First-principles data

Crystal, Space group, Case, Theory, Result
Bi2In2Se5, P3m1, -, DFT-r2SCAN, ion-clamped dielectric constant (r²SCAN) 11.34
Hf2InN, P6_3/mmc, -, DFT (LDA), net magnetization 0.00 μB/atom
Mg4Pd5Sb4, P-43m, -, r2SCAN+rVV10, computed electronic band gap 0.00 eV
ZrSiTe, P4/nmm, (001) surface, r2SCAN+rVV10, work function Φ 4.90 eV
Mn3CrSe6, R-3, -, r2SCAN+rVV10, cell volume per atom 20.6 A^3/atom
Nb6GeSb(211) surface, Pm-3, -, DFT-r2SCAN, surface energy 1.98 J/m^2
CePd5As, R-3, -, DFT-r2SCAN, ρ 10.13 g cm⁻³; formation energy with respect to competing phases 15 meV/atom; crystal binding energy relative to isolated atoms 4.56 eV/atom; N(EF) 0.48 per eV per atom
YMnIr, Imma, -, DFT-r2SCAN, ρ 10.35 g cm⁻³; formation energy with respect to competing phases -13 meV/atom; crystal binding energy relative to isolated atoms 5.49 eV/atom; N(EF) 0.62 per eV per atom
beta-V4As3, -, -, DFT-r2SCAN, bulk elastic modulus 107 GPa
Sr2Al2O5(010) surface, Ima2, -, DFT-r2SCAN, surface energy 1.41 J/m^2
Ca8La8Mn7Fe8NbO48, P1, -, r2SCAN+U, largest local moment 3.95 Bohr magnetons; magnetisation μ0M 0.68 T; energy change from FM to the most stable non-FM ordering -15 meV per magnetic atom
ZnIn3AsSe4, P1, -, r2SCAN+rVV10, E_form -0.65 eV/atom